RPBE run on Mn2 Pd3 [I4/mmm], (001) facet finished: adsorption energy of intact O2 (RPBE) = -0.12 eV